First-principles data

1. bare Cu(111), O atom (in CO; bonded to C) of reacted tricarbonyl(1,3-cyclohexadiene)ruthenium (split into C8H8O2Ru (on Cu) and CO (on Cu)), coverage 1.14 per nm²: r²SCAN ΔSCF on r²SCAN+rVV10 geometries (remark: its lab check passed, but had no case like this; other products may be lower) oxygen 1s electron binding energy below the Fermi level after calibration against a single experimental peak 531.39 eV
2. HfO₂:Dy (18.8 cat%) in the monoclinic P21/c phase with compensating V_O on 4.69% of sites, stress-free, one quasi-random Hf26Dy6O61 cell: GGA-PBEsol (remark: not checked against measurements) shortest pseudocubic lattice parameter 5.175 Å, intermediate pseudocubic lattice parameter 5.201 Å, max(apc, bpc, cpc) 5.314 Å